DFT results

amorphous InGaZnO4 of low density (5.24 g/cm³), O atom (bonded to 1 In and 2 Ga; 3.10 Å from the defect) at interstitial H (charge -1; as H on metal; nearest metals Ga at 1.6 Å, Zn at 1.8 Å, Ga at 3.0 Å, Zn at 3.2 Å and Ga at 3.3 Å)
functional: HSE06 on r²SCAN geometries
remark: such values missed their lab check; a learned potential made the glass; usually not the lowest form at this charge
¹⁷O C_Q: 4.96 MHz

hydroxylated (101) face of α-cristobalite (SiO2) bearing 4.9 Q³ silanols per nm², etch step (*CH2)(*O)2SiF + H2O(g) → (*CH2)(*O)SiF(OH) + *OH (H2O breaking the Si-O back bond; CH2 in place of one of the site's O neighbours), 1.63 nm² cell
functional: HSE06-D3(BJ)//r²SCAN+rVV10 with a CCSD(T) cluster correction
remark: r2SCAN+rVV10 missed its lab check on barriers; a higher saddle may lie on the way
reaction barrier measured from the adsorbed initial state: 1.90 eV
E_TS (relative to separated reactants): 1.29 eV
reverse activation energy: 1.24 eV